When a single NbOBr2 sheet adopting the NbOI2 crystal structure (under +1% biaxial strain, homogeneous polarization switching with fixed lattice constants) is calculated with HSE06 on r2SCAN+rVV10 geometries (remark: not checked against measurements; not at this method's own saddle), the switching barrier is 70.14 meV per 8-atom cell.